Formula	System	Method	Remark	Result
Ru at the coincidence interface of Rh(111) with Ta-terminated WC-type TaN(0001)	one solute atom per 1.00 nm², matched at 16:13 surface cells, rotated by 13.9°, TaN strained by 1.5% and 1.5%	RPBE	not checked against measurements; an idealized interface, with no sites tried inside the TaN	segregation energy at the most stable site, relative to a substitutional site in bulk Rh (negative = favorable segregation) 0.07 eV
reaction PtCl2(CO)2* → PtCl2(CO)* + CO* on Si-terminated PtSi(011) (axes b < a < c) precovered with 5.7 Cl per nm²	1.58 nm² cell	RPBE//rev-vdW-DF2	the saddle has no imaginary mode on a rigid slab; the surface itself rearranges; the layer rearranges into a higher form than its reference, and a lower one may exist	transition-state energy relative to the gas-phase reactant 3.28 eV
H/Si(110) surface, H-covered everywhere but the reaction site	reaction SnH4(g) → SnH3* + H* (dissociative adsorption) at two top atoms that face each other across a trough (bare Si and bare Si), 1.25 nm² cell	HSE06-D3(BJ)//r2SCAN+rVV10	not checked against measurements	pre-reaction adsorption energy, negative when bound -0.37 eV; reaction energy ΔE, separated reactants → product -2.88 eV
alpha-Al2O3	Pt(Al), in its lowest form at each charge	r2SCAN	the supercell may bias an open shell's anisotropy; not checked against measurements	biaxial strain coefficient of the formation energy ((001) plane, tensile strain positive) in charge state -1, Fermi energy at the valence-band maximum -419 meV/%; strain coefficient of the formation energy for uniaxial stress along [100], tension positive, charge state q = -1, EF = VBM -148 meV/%
an O vacancy with 2 La in place of 2 Hf beside it near the interface of amorphous HfO2 on monolayer WS2	1.1 Å into the amorphous HfO2 from interface 1	HISS	one site in one model; one charge is only metastable; a nearby site is lower; a lower state of another sort isn't counted; the same calculation in HSE06 missed its lab check	(+1/0) charge transition level above the VBM of monolayer WS2 -0.62 eV
amorphous Ga-Zn-O with Ga:Zn = 1:1	O atom (bonded to 2 Ga and 1 Zn; 2.72 Å from the defect) at an O vacancy holding one H (charge -1; as H on metal; the missing O was bonded to 2 Ga and 2 Zn; nearest metals Ga at 1.1 Å, Ga at 1.7 Å, Zn at 2.3 Å, Zn at 2.4 Å and Zn at 3.5 Å)	r2SCAN	not checked against measurements; a learned potential made the glass; metals trap two of the electrons; without the cell's charged background, about 0.2 eV higher per unit of positive charge; with the core hole its sign may differ	initial-state O 1s binding energy relative to the average for oxygen in the defect-free film -0.24 eV; defect-induced initial-state shift in the O 1s binding energy of the same atom -0.39 eV
Mo(CH2CHCH2)4 + Al(CH3)3 → Mo(CH2CHCH2)3(CH3) + Al(CH2CHCH2)(CH3)2 TS (ligand exchange, gas phase)	singlet path	ωB97X-D3(BJ)	-	length of the breaking Mo–C bond 2.71 angstrom; Mayer bond order for the Mo-C bond being cleaved 0.57; length of the breaking Al–C bond 2.08 angstrom; Mayer bond order for the Al-C bond being cleaved 0.72; r(Mo–C) for the bond being formed 2.44 angstrom; Mayer bond order of the forming Mo-C bond 0.61
the reaction Rh(cod)(Cp)* → Rh(cod)* + (Cp)* on Rh(111) precovered with 7.6 CO per nm²	1.57 nm² cell, cod: 1,5-cyclooctadiene	harmonic transition-state theory on RPBE//rev-vdW-DF2	the path may rise further; any barrier to entering the layer is left out; only an estimate, as no saddle converged; may be too fast, as any rise to the separated fragments isn't counted	log10 of the reactive uptake coefficient at 300 °C, excluding site blocking by the layer -11.2